Relaxed structures from a DFT study of these cases:
- a 2-atom Co cluster on β-Si3N4(0001) with 6.0 Si-H and 6.0 NH per nm²
- a single Co adatom on β-Si3N4(0001) with 6.0 Si-H and 6.0 NH per nm²
- a 3-atom Co cluster on β-Si3N4(0001) with 6.0 Si-H and 6.0 NH per nm²

They can include metastable forms and reference structures, such as a clean host or a free molecule. Learned potentials proposed many of the starting structures, and made any amorphous part.

A slab (CoH36N60Si45, net moment 3 μB), relaxed in r2SCAN+rVV10 with the first 60 atoms held:
142
Lattice="13.1581 0 0 -6.5791 11.3953 0 0 0 26.7" pbc="T T F"
H 10.907 0.976 2
H 6.859 1.36 2
H 1.971 1.461 2
H 4.328 4.775 2
H 0.28 5.159 2
H 8.55 5.26 2
H -2.251 8.573 2
H 6.859 8.957 2
H 1.971 9.058 2
H 4.547 1.866 2.36
H -0.658 2.726 2.36
H 9.269 3.005 2.36
H -2.032 5.664 2.36
H 5.922 6.525 2.36
H 2.69 6.803 2.36
H 4.547 9.463 2.36
H -0.657 10.323 2.36
H -3.889 10.601 2.36
N 8.772 0 3.197
Si 10.487 0.212 3.197
Si 7.731 1.379 3.197
Si 1.52 2.207 3.197
N -0.204 2.392 3.197
N 4.609 2.426 3.197
N 8.752 2.779 3.197
N 2.193 3.798 3.197
Si 3.908 4.011 3.197
Si 1.152 5.177 3.197
Si 8.099 6.006 3.197
N -1.97 6.225 3.197
N 6.376 6.19 3.197
N 2.173 6.577 3.197
N -4.386 7.597 3.197
Si -2.672 7.809 3.197
Si 7.731 8.975 3.197
Si 1.52 9.804 3.197
N -0.204 9.989 3.197
N 4.609 10.023 3.197
N -4.406 10.375 3.197
N 4.386 0 4.649
N 10.985 1.02 4.649
N 1.97 1.372 4.649
N 6.782 1.406 4.649
Si 5.059 1.591 4.649
Si -1.152 2.42 4.649
Si 9.251 3.586 4.649
N -2.193 3.798 4.649
N 4.406 4.818 4.649
N 0.203 5.205 4.649
N 8.549 5.171 4.649
Si -1.52 5.39 4.649
Si 5.427 6.218 4.649
Si 2.672 7.384 4.649
N 4.386 7.597 4.649
N -2.173 8.617 4.649
N 1.97 8.969 4.649
N 6.782 9.003 4.649
Si 5.059 9.188 4.649
Si -1.152 10.017 4.649
Si -3.908 11.183 4.649
Si 10.488 0.2 6.095
Si 7.74 1.378 6.09
Si 1.509 2.213 6.095
N -0.221 2.39 6.108
N 4.616 2.418 6.104
N 8.756 2.788 6.104
N 2.188 3.799 6.102
Si 3.901 4.002 6.09
Si 1.157 5.185 6.096
Si 8.095 6.016 6.09
N -1.962 6.212 6.106
N 6.365 6.189 6.103
N 2.18 6.59 6.106
N -4.383 7.601 6.105
Si -2.667 7.801 6.096
Si 7.741 8.983 6.095
Si 1.51 9.805 6.096
N -0.218 9.988 6.106
N 4.62 10.01 6.108
N -4.399 10.392 6.108
N 2.195 11.391 6.102
N 10.952 1.028 7.536
N 1.993 1.397 7.536
N 6.789 1.365 7.519
N 4.365 4.835 7.518
N 0.205 5.175 7.534
N 8.581 5.196 7.519
N -2.201 8.63 7.534
N 1.996 8.986 7.533
N 6.792 8.97 7.536
Si 5.085 1.602 7.567
Si -1.164 2.405 7.573
Si 9.228 3.602 7.566
Si -1.51 5.387 7.575
Si 5.422 6.191 7.563
Si 2.669 7.394 7.575
Si 5.079 9.185 7.573
Si -1.159 10.01 7.575
Si -3.914 11.202 7.573
N 4.386 0.015 7.701
N 10.952 3.791 7.701
N 4.399 7.59 7.7
Si 10.482 0.252 9.011
Si 7.669 1.321 9.013
Si 1.558 2.193 9.011
N -0.147 2.354 8.957
N 4.711 2.566 8.97
N 8.58 2.799 8.973
Si 3.892 4.094 9.013
Si 1.118 5.137 9.008
N 6.441 6.035 8.973
Si 8.178 5.978 9.012
N -1.975 6.3 8.954
N 2.109 6.537 8.954
Si -2.69 7.858 9.008
Si 7.699 8.951 9.011
Si 1.572 9.795 9.007
N -0.136 9.955 8.953
N 4.617 10.091 8.957
N -4.468 10.347 8.957
N 8.781 0.007 9.145
N 2.197 3.789 9.146
N 8.76 7.599 9.146
H 4.631 2.013 9.819
H -0.607 2.648 9.809
H 9.112 2.993 9.816
H -2.018 5.753 9.805
H 6.012 6.435 9.803
H 2.603 6.774 9.805
H 4.591 9.545 9.809
H -0.588 10.264 9.805
H -3.984 10.6 9.809
Co 6.586 3.862 9.921
H 10.942 1.05 10.17
H 6.744 1.277 10.169
H 2.017 1.395 10.171
H 4.314 4.918 10.173
H 0.205 5.144 10.173
H 8.677 5.2 10.174
H -2.228 8.645 10.173
H 6.777 8.95 10.17
H 2.023 9 10.172

A slab (CoH36N60Si45, net moment 1 μB), relaxed in r2SCAN+rVV10 with the first 60 atoms held:
142
Lattice="13.1581 0 0 -6.5791 11.3953 0 0 0 26.7" pbc="T T F"
H 10.907 0.976 2
H 6.859 1.36 2
H 1.971 1.461 2
H 4.328 4.775 2
H 0.28 5.159 2
H 8.55 5.26 2
H -2.251 8.573 2
H 6.859 8.957 2
H 1.971 9.058 2
H 4.547 1.866 2.36
H -0.658 2.726 2.36
H 9.269 3.005 2.36
H -2.032 5.664 2.36
H 5.922 6.525 2.36
H 2.69 6.803 2.36
H 4.547 9.463 2.36
H -0.657 10.323 2.36
H -3.889 10.601 2.36
N 8.772 0 3.197
Si 10.487 0.212 3.197
Si 7.731 1.379 3.197
Si 1.52 2.207 3.197
N -0.204 2.392 3.197
N 4.609 2.426 3.197
N 8.752 2.779 3.197
N 2.193 3.798 3.197
Si 3.908 4.011 3.197
Si 1.152 5.177 3.197
Si 8.099 6.006 3.197
N -1.97 6.225 3.197
N 6.376 6.19 3.197
N 2.173 6.577 3.197
N -4.386 7.597 3.197
Si -2.672 7.809 3.197
Si 7.731 8.975 3.197
Si 1.52 9.804 3.197
N -0.204 9.989 3.197
N 4.609 10.023 3.197
N -4.406 10.375 3.197
N 4.386 0 4.649
N 10.985 1.02 4.649
N 1.97 1.372 4.649
N 6.782 1.406 4.649
Si 5.059 1.591 4.649
Si -1.152 2.42 4.649
Si 9.251 3.586 4.649
N -2.193 3.798 4.649
N 4.406 4.818 4.649
N 0.203 5.205 4.649
N 8.549 5.171 4.649
Si -1.52 5.39 4.649
Si 5.427 6.218 4.649
Si 2.672 7.384 4.649
N 4.386 7.597 4.649
N -2.173 8.617 4.649
N 1.97 8.969 4.649
N 6.782 9.003 4.649
Si 5.059 9.188 4.649
Si -1.152 10.017 4.649
Si -3.908 11.183 4.649
N 8.775 0.004 6.114
Si 10.491 0.208 6.097
Si 7.738 1.387 6.095
Si 1.512 2.216 6.094
N -0.216 2.396 6.102
N 4.611 2.405 6.099
N 8.761 2.794 6.106
N 2.191 3.802 6.108
Si 3.909 3.992 6.092
Si 1.162 5.189 6.098
Si 8.081 6.009 6.094
N -1.968 6.207 6.108
N 6.359 6.207 6.108
N 2.182 6.596 6.104
N 8.772 7.593 6.117
Si -2.669 7.796 6.093
Si 7.74 8.981 6.092
Si 1.511 9.811 6.093
N -0.217 9.982 6.103
N 4.62 10.015 6.102
N -4.404 10.389 6.106
N 10.975 1.025 7.538
N 1.994 1.402 7.531
N 6.792 1.387 7.533
N 4.405 4.803 7.513
N 0.221 5.201 7.543
N 8.52 5.175 7.548
N -2.203 8.614 7.536
N 1.985 8.994 7.533
N 6.791 8.977 7.538
Si 5.071 1.583 7.564
Si -1.144 2.41 7.575
Si 9.245 3.595 7.573
Si -1.494 5.389 7.574
Si 5.385 6.195 7.556
Si 2.658 7.406 7.572
Si 5.072 9.197 7.566
Si -1.16 9.994 7.566
Si -3.91 11.212 7.562
N -2.192 3.8 7.686
N 4.388 7.605 7.685
N -2.189 11.382 7.662
N -0.106 2.394 8.944
N 4.567 2.454 8.936
Si 10.476 0.259 9.009
Si 7.697 1.346 9.008
Si 1.612 2.232 9.011
N 8.697 2.742 8.96
Si 1.149 5.156 9.016
Si 8.143 5.995 9.016
N 6.372 6.194 9.049
N -2.003 6.283 8.953
N 2.123 6.566 8.964
Si -2.696 7.848 9.006
Si 7.709 8.982 9.001
Si 1.561 9.793 9.011
N -0.146 9.954 8.953
N 4.606 10.092 8.956
N -4.452 10.359 8.956
Si 3.981 4.079 9.08
N 8.774 0.002 9.157
N 2.244 3.834 9.173
N 8.744 7.601 9.153
H 6.154 7.079 9.518
H 2.758 6.674 9.749
H 4.698 1.977 9.819
H -0.557 2.717 9.79
H 9.235 2.941 9.793
H -1.969 5.755 9.815
H 4.49 9.518 9.782
H -0.604 10.274 9.796
H -3.983 10.633 9.809
H 10.95 1.051 10.166
H 2.029 1.415 10.17
H 6.781 1.36 10.17
H 0.212 5.161 10.163
H 8.562 5.187 10.179
H -2.239 8.627 10.176
H 2.013 8.999 10.173
H 6.777 8.962 10.158
Co 5.27 5.152 10.394
H 4.593 4.253 11.394

A slab (CoH36N60Si45, net moment 1 μB), relaxed in PBEsol with the first 60 atoms held:
142
Lattice="13.1581 0 0 -6.5791 11.3953 0 0 0 26.7" pbc="T T F"
H 10.907 0.976 2
H 6.859 1.36 2
H 1.971 1.461 2
H 4.328 4.775 2
H 0.28 5.159 2
H 8.55 5.26 2
H -2.251 8.573 2
H 6.859 8.957 2
H 1.971 9.058 2
H 4.547 1.866 2.36
H -0.658 2.726 2.36
H 9.269 3.005 2.36
H -2.032 5.664 2.36
H 5.922 6.525 2.36
H 2.69 6.803 2.36
H 4.547 9.463 2.36
H -0.657 10.323 2.36
H -3.889 10.601 2.36
N 8.772 0 3.197
Si 10.487 0.212 3.197
Si 7.731 1.379 3.197
Si 1.52 2.207 3.197
N -0.204 2.392 3.197
N 4.609 2.426 3.197
N 8.752 2.779 3.197
N 2.193 3.798 3.197
Si 3.908 4.011 3.197
Si 1.152 5.177 3.197
Si 8.099 6.006 3.197
N -1.97 6.225 3.197
N 6.376 6.19 3.197
N 2.173 6.577 3.197
N -4.386 7.597 3.197
Si -2.672 7.809 3.197
Si 7.731 8.975 3.197
Si 1.52 9.804 3.197
N -0.204 9.989 3.197
N 4.609 10.023 3.197
N -4.406 10.375 3.197
N 4.386 0 4.649
N 10.985 1.02 4.649
N 1.97 1.372 4.649
N 6.782 1.406 4.649
Si 5.059 1.591 4.649
Si -1.152 2.42 4.649
Si 9.251 3.586 4.649
N -2.193 3.798 4.649
N 4.406 4.818 4.649
N 0.203 5.205 4.649
N 8.549 5.171 4.649
Si -1.52 5.39 4.649
Si 5.427 6.218 4.649
Si 2.672 7.384 4.649
N 4.386 7.597 4.649
N -2.173 8.617 4.649
N 1.97 8.969 4.649
N 6.782 9.003 4.649
Si 5.059 9.188 4.649
Si -1.152 10.017 4.649
Si -3.908 11.183 4.649
N 8.775 0.002 6.127
Si 10.492 0.213 6.105
Si 7.734 1.383 6.102
Si 1.517 2.213 6.101
N -0.214 2.398 6.106
N 4.607 2.406 6.104
N 8.762 2.79 6.11
N 2.191 3.804 6.12
Si 3.909 3.998 6.099
Si 1.158 5.189 6.105
Si 8.085 6.005 6.102
N -1.972 6.207 6.113
N 6.36 6.207 6.116
N 2.183 6.593 6.107
N 8.771 7.592 6.128
Si -2.669 7.801 6.1
Si 7.735 8.977 6.099
Si 1.516 9.806 6.102
N -0.214 9.984 6.107
N 4.617 10.016 6.107
N -4.404 10.386 6.111
N 10.984 1.026 7.549
N 1.997 1.397 7.541
N 6.786 1.391 7.544
N 4.411 4.801 7.528
N -2.199 8.618 7.546
N 1.981 8.983 7.545
N 6.786 8.98 7.548
Si 5.061 1.588 7.576
Si -1.133 2.416 7.588
Si 9.246 3.583 7.586
N 0.216 5.211 7.555
N 8.52 5.167 7.56
Si -1.504 5.394 7.587
Si 5.393 6.198 7.575
Si 2.658 7.393 7.586
Si 5.063 9.201 7.578
Si -1.15 10 7.578
Si -3.909 11.201 7.574
N -2.19 3.799 7.706
N 4.388 7.604 7.699
N -2.188 11.382 7.68
Si 10.478 0.269 9.027
Si 7.689 1.338 9.025
Si 1.627 2.226 9.03
N -0.097 2.401 8.964
N 4.558 2.452 8.963
N 8.702 2.732 8.982
Si 1.143 5.154 9.032
Si 8.164 5.985 9.039
N -2.012 6.285 8.974
N 2.145 6.555 8.993
Si -2.695 7.862 9.024
Si 7.7 8.978 9.018
Si 1.57 9.782 9.033
N -0.143 9.958 8.976
N 4.599 10.089 8.979
N -4.452 10.355 8.979
Si 3.982 4.085 9.103
N 6.383 6.214 9.079
N 8.774 -0.001 9.192
N 2.247 3.835 9.208
N 8.746 7.604 9.186
H 6.191 7.135 9.525
H 2.893 6.547 9.706
H 4.748 1.982 9.848
H -0.548 2.761 9.808
H 9.275 2.91 9.809
H -1.962 5.753 9.844
H 4.429 9.491 9.791
H -0.606 10.301 9.819
H -3.972 10.634 9.835
H 10.966 1.079 10.184
H 2.044 1.388 10.191
H 6.751 1.357 10.188
H 0.181 5.159 10.178
H 8.591 5.157 10.199
H -2.221 8.654 10.196
H 2.027 8.967 10.194
H 6.741 8.952 10.171
Co 5.227 5.24 10.339
H 4.479 4.246 11.193

A slab (CoH36N60Si45, net moment 1 μB), relaxed in rev-vdW-DF2 with the first 60 atoms held:
142
Lattice="13.1581 0 0 -6.5791 11.3953 0 0 0 26.7" pbc="T T F"
H 10.907 0.976 2
H 6.859 1.36 2
H 1.971 1.461 2
H 4.328 4.775 2
H 0.28 5.159 2
H 8.55 5.26 2
H -2.251 8.573 2
H 6.859 8.957 2
H 1.971 9.058 2
H 4.547 1.866 2.36
H -0.658 2.726 2.36
H 9.269 3.005 2.36
H -2.032 5.664 2.36
H 5.922 6.525 2.36
H 2.69 6.803 2.36
H 4.547 9.463 2.36
H -0.657 10.323 2.36
H -3.889 10.601 2.36
N 8.772 0 3.197
Si 10.487 0.212 3.197
Si 7.731 1.379 3.197
Si 1.52 2.207 3.197
N -0.204 2.392 3.197
N 4.609 2.426 3.197
N 8.752 2.779 3.197
N 2.193 3.798 3.197
Si 3.908 4.011 3.197
Si 1.152 5.177 3.197
Si 8.099 6.006 3.197
N -1.97 6.225 3.197
N 6.376 6.19 3.197
N 2.173 6.577 3.197
N -4.386 7.597 3.197
Si -2.672 7.809 3.197
Si 7.731 8.975 3.197
Si 1.52 9.804 3.197
N -0.204 9.989 3.197
N 4.609 10.023 3.197
N -4.406 10.375 3.197
N 4.386 0 4.649
N 10.985 1.02 4.649
N 1.97 1.372 4.649
N 6.782 1.406 4.649
Si 5.059 1.591 4.649
Si -1.152 2.42 4.649
Si 9.251 3.586 4.649
N -2.193 3.798 4.649
N 4.406 4.818 4.649
N 0.203 5.205 4.649
N 8.549 5.171 4.649
Si -1.52 5.39 4.649
Si 5.427 6.218 4.649
Si 2.672 7.384 4.649
N 4.386 7.597 4.649
N -2.173 8.617 4.649
N 1.97 8.969 4.649
N 6.782 9.003 4.649
Si 5.059 9.188 4.649
Si -1.152 10.017 4.649
Si -3.908 11.183 4.649
N 8.775 0.003 6.128
Si 10.494 0.213 6.111
Si 7.733 1.386 6.109
Si 1.515 2.211 6.108
N -0.217 2.397 6.112
N 4.61 2.405 6.109
N 8.761 2.793 6.116
N 2.192 3.803 6.125
Si 3.912 3.997 6.107
Si 1.156 5.189 6.112
Si 8.085 6.003 6.109
N -1.969 6.206 6.119
N 6.359 6.207 6.119
N 2.183 6.595 6.114
N 8.771 7.592 6.131
Si -2.667 7.801 6.107
Si 7.734 8.98 6.107
Si 1.515 9.805 6.108
N -0.217 9.982 6.114
N 4.62 10.015 6.113
N -4.404 10.389 6.117
N 4.411 4.798 7.543
N 10.979 1.023 7.564
N 1.992 1.399 7.556
N 6.791 1.392 7.559
Si 5.066 1.587 7.584
Si -1.137 2.412 7.597
Si 9.242 3.587 7.597
N 0.221 5.209 7.57
N 8.514 5.171 7.575
Si -1.5 5.395 7.597
Si 5.394 6.196 7.579
Si 2.656 7.398 7.594
N -2.201 8.612 7.561
N 1.98 8.99 7.559
N 6.79 8.98 7.564
Si 5.067 9.202 7.588
Si -1.153 9.995 7.589
Si -3.912 11.204 7.583
N -2.191 3.8 7.709
N 4.388 7.604 7.703
N -2.188 11.381 7.682
Si 7.689 1.344 9.049
N -0.107 2.397 8.983
N 4.56 2.446 8.975
N 8.7 2.741 8.999
N -2.006 6.281 8.992
N 2.135 6.566 9.006
Si -2.694 7.857 9.048
Si 7.699 8.984 9.043
N -0.149 9.954 8.992
N 4.605 10.087 8.995
N -4.447 10.359 8.994
Si 10.481 0.266 9.05
Si 1.618 2.223 9.053
Si 3.983 4.08 9.12
Si 1.142 5.16 9.057
Si 8.15 5.984 9.061
N 6.366 6.196 9.096
Si 1.565 9.782 9.055
N 8.773 0 9.203
N 2.244 3.834 9.218
N 8.742 7.602 9.2
H 6.151 7.094 9.564
H -0.566 2.732 9.831
H 9.251 2.943 9.834
H 2.818 6.637 9.77
H 4.476 9.498 9.82
H -0.616 10.283 9.838
H -3.968 10.64 9.85
H 4.707 1.958 9.859
H -1.972 5.741 9.856
H 10.962 1.065 10.21
H 2.035 1.397 10.216
H 6.761 1.361 10.212
H 0.195 5.165 10.207
H 8.579 5.167 10.222
H -2.229 8.643 10.22
H 2.019 8.978 10.218
H 6.758 8.969 10.202
Co 5.237 5.193 10.426
H 4.534 4.228 11.364

A slab (Co2H36N60Si45, net moment 2 μB), relaxed in r2SCAN+rVV10 with the first 60 atoms held:
143
Lattice="13.1581 0 0 -6.5791 11.3953 0 0 0 26.7" pbc="T T F"
H 10.907 0.976 2
H 6.859 1.36 2
H 1.971 1.461 2
H 4.328 4.775 2
H 0.28 5.159 2
H 8.55 5.26 2
H -2.251 8.573 2
H 6.859 8.957 2
H 1.971 9.058 2
H 4.547 1.866 2.36
H -0.658 2.726 2.36
H 9.269 3.005 2.36
H -2.032 5.664 2.36
H 5.922 6.525 2.36
H 2.69 6.803 2.36
H 4.547 9.463 2.36
H -0.657 10.323 2.36
H -3.889 10.601 2.36
N 8.772 0 3.197
Si 10.487 0.212 3.197
Si 7.731 1.379 3.197
Si 1.52 2.207 3.197
N -0.204 2.392 3.197
N 4.609 2.426 3.197
N 8.752 2.779 3.197
N 2.193 3.798 3.197
Si 3.908 4.011 3.197
Si 1.152 5.177 3.197
Si 8.099 6.006 3.197
N -1.97 6.225 3.197
N 6.376 6.19 3.197
N 2.173 6.577 3.197
N -4.386 7.597 3.197
Si -2.672 7.809 3.197
Si 7.731 8.975 3.197
Si 1.52 9.804 3.197
N -0.204 9.989 3.197
N 4.609 10.023 3.197
N -4.406 10.375 3.197
N 4.386 0 4.649
N 10.985 1.02 4.649
N 1.97 1.372 4.649
N 6.782 1.406 4.649
Si 5.059 1.591 4.649
Si -1.152 2.42 4.649
Si 9.251 3.586 4.649
N -2.193 3.798 4.649
N 4.406 4.818 4.649
N 0.203 5.205 4.649
N 8.549 5.171 4.649
Si -1.52 5.39 4.649
Si 5.427 6.218 4.649
Si 2.672 7.384 4.649
N 4.386 7.597 4.649
N -2.173 8.617 4.649
N 1.97 8.969 4.649
N 6.782 9.003 4.649
Si 5.059 9.188 4.649
Si -1.152 10.017 4.649
Si -3.908 11.183 4.649
Si 10.493 0.19 6.1
Si 7.742 1.378 6.092
Si 1.506 2.219 6.091
N -0.222 2.382 6.109
N 4.628 2.432 6.101
N 8.754 2.788 6.101
N 2.195 3.807 6.119
Si 3.914 4.013 6.098
Si 1.163 5.193 6.095
Si 8.098 6.006 6.098
N -1.966 6.2 6.1
N 6.368 6.189 6.099
N 2.198 6.586 6.111
N -4.384 7.595 6.111
Si -2.668 7.79 6.098
Si 7.744 8.982 6.098
Si 1.497 9.811 6.098
N -0.223 10.019 6.09
N 4.623 9.999 6.114
N -4.409 10.399 6.103
N 2.197 11.39 6.116
N 1.977 1.419 7.536
N 6.795 1.364 7.538
N 4.398 4.835 7.547
N 0.221 5.222 7.546
N 8.582 5.187 7.535
N -2.165 8.605 7.515
N 1.915 8.965 7.538
Si -1.222 10.024 7.513
N 4.357 0.031 7.633
N 10.955 0.983 7.559
Si 5.081 1.599 7.554
Si -1.169 2.37 7.576
Si 9.245 3.591 7.566
Si -1.518 5.36 7.557
Si 5.461 6.214 7.578
Si 2.679 7.433 7.557
N 6.821 8.99 7.552
Si 5.107 9.188 7.585
Si -3.94 11.222 7.564
N 10.97 3.763 7.652
N 4.401 7.594 7.691
N 8.727 2.691 8.944
N -2.042 6.201 8.93
N 6.517 6.22 8.938
Si 10.43 0.194 9.026
Si 7.719 1.308 9.008
Si 1.561 2.22 9.011
N -0.143 2.383 8.96
N 4.614 2.482 8.955
Si 3.926 4.041 9.007
Si 1.126 5.158 9.008
Si 8.247 6.048 9.014
N 2.174 6.599 9.05
Si 7.767 8.95 9.023
N -0.283 10.105 8.97
N 4.605 10.055 8.974
N -4.455 10.387 8.964
Si -2.495 7.866 9.098
Si 1.448 9.661 9.098
N 2.212 3.832 9.155
N -4.264 7.651 9.194
N 2.143 11.294 9.2
H -0.504 10.968 9.466
H 3.034 6.401 9.567
H 4.542 1.919 9.792
H -0.624 2.609 9.821
H 9.21 2.95 9.795
H -1.834 5.745 9.808
H 6.08 6.587 9.775
H 4.502 9.471 9.796
H -3.861 10.553 9.768
H 10.889 1.003 10.179
H 6.778 1.35 10.156
H 2.02 1.442 10.18
H 4.39 4.851 10.161
H 0.238 5.234 10.192
H 8.633 5.208 10.168
H 6.832 8.944 10.172
Co 1.206 7.829 10.297
Co -0.817 8.726 10.31
H -2.026 8.012 10.905
H 0.428 8.518 11.502

A slab (Co2H36N60Si45, net moment 2 μB), relaxed in PBEsol with the first 60 atoms held:
143
Lattice="13.1581 0 0 -6.5791 11.3953 0 0 0 26.7" pbc="T T F"
H 10.907 0.976 2
H 6.859 1.36 2
H 1.971 1.461 2
H 4.328 4.775 2
H 0.28 5.159 2
H 8.55 5.26 2
H -2.251 8.573 2
H 6.859 8.957 2
H 1.971 9.058 2
H 4.547 1.866 2.36
H -0.658 2.726 2.36
H 9.269 3.005 2.36
H -2.032 5.664 2.36
H 5.922 6.525 2.36
H 2.69 6.803 2.36
H 4.547 9.463 2.36
H -0.657 10.323 2.36
H -3.889 10.601 2.36
N 8.772 0 3.197
Si 10.487 0.212 3.197
Si 7.731 1.379 3.197
Si 1.52 2.207 3.197
N -0.204 2.392 3.197
N 4.609 2.426 3.197
N 8.752 2.779 3.197
N 2.193 3.798 3.197
Si 3.908 4.011 3.197
Si 1.152 5.177 3.197
Si 8.099 6.006 3.197
N -1.97 6.225 3.197
N 6.376 6.19 3.197
N 2.173 6.577 3.197
N -4.386 7.597 3.197
Si -2.672 7.809 3.197
Si 7.731 8.975 3.197
Si 1.52 9.804 3.197
N -0.204 9.989 3.197
N 4.609 10.023 3.197
N -4.406 10.375 3.197
N 4.386 0 4.649
N 10.985 1.02 4.649
N 1.97 1.372 4.649
N 6.782 1.406 4.649
Si 5.059 1.591 4.649
Si -1.152 2.42 4.649
Si 9.251 3.586 4.649
N -2.193 3.798 4.649
N 4.406 4.818 4.649
N 0.203 5.205 4.649
N 8.549 5.171 4.649
Si -1.52 5.39 4.649
Si 5.427 6.218 4.649
Si 2.672 7.384 4.649
N 4.386 7.597 4.649
N -2.173 8.617 4.649
N 1.97 8.969 4.649
N 6.782 9.003 4.649
Si 5.059 9.188 4.649
Si -1.152 10.017 4.649
Si -3.908 11.183 4.649
Si 10.495 0.194 6.107
Si 7.736 1.375 6.099
Si 1.511 2.217 6.098
N -0.219 2.383 6.114
N 4.627 2.435 6.106
N 8.753 2.784 6.106
N 2.195 3.808 6.129
Si 3.914 4.021 6.106
Si 1.157 5.191 6.102
Si 8.104 6.003 6.106
N -1.973 6.199 6.105
N 6.371 6.191 6.104
N 2.2 6.584 6.118
N -4.385 7.596 6.124
Si -2.667 7.796 6.106
Si 7.739 8.98 6.105
Si 1.502 9.809 6.104
N -0.22 10.025 6.095
N 4.621 9.997 6.12
N -4.41 10.397 6.108
N 2.199 11.39 6.128
N 1.975 1.415 7.548
N 6.789 1.364 7.548
N 8.588 5.181 7.545
N -2.16 8.607 7.526
Si -1.22 10.03 7.522
N 10.962 0.982 7.572
Si 5.071 1.606 7.567
Si -1.159 2.373 7.589
Si 9.245 3.578 7.578
N 4.405 4.842 7.559
N 0.211 5.223 7.555
Si -1.532 5.362 7.567
Si 5.478 6.221 7.595
Si 2.68 7.422 7.572
N 1.914 8.961 7.552
N 6.819 8.995 7.565
Si 5.101 9.193 7.6
Si -3.944 11.212 7.579
N 4.354 0.034 7.651
N 10.969 3.759 7.665
N 4.402 7.594 7.716
Si 10.428 0.203 9.045
Si 7.707 1.299 9.026
Si 1.572 2.216 9.031
N -0.138 2.391 8.982
N 4.608 2.488 8.979
N 8.731 2.676 8.964
Si 3.926 4.057 9.024
Si 1.105 5.15 9.026
Si 8.279 6.045 9.035
N -2.055 6.197 8.953
N 6.54 6.233 8.956
Si 7.763 8.941 9.043
N -0.284 10.112 8.992
N 4.6 10.055 9
N -4.454 10.385 8.992
N 2.161 6.601 9.08
Si -2.469 7.883 9.132
Si 1.443 9.658 9.11
N 2.211 3.837 9.188
N -4.246 7.656 9.236
N 2.139 11.285 9.238
H -0.49 10.997 9.482
H 3.033 6.376 9.594
H 4.502 1.907 9.812
H -0.63 2.616 9.848
H 9.229 2.935 9.817
H -1.759 5.769 9.832
H 6.105 6.638 9.789
H 4.47 9.454 9.817
H -3.796 10.496 9.768
H 10.895 1.032 10.198
H 6.739 1.338 10.17
H 2.038 1.42 10.201
H 4.399 4.896 10.175
H 0.195 5.232 10.21
H 8.655 5.177 10.187
H 6.803 8.933 10.188
Co 1.195 7.833 10.278
Co -0.767 8.731 10.309
H -1.646 7.841 11.141
H 0.509 8.64 11.448
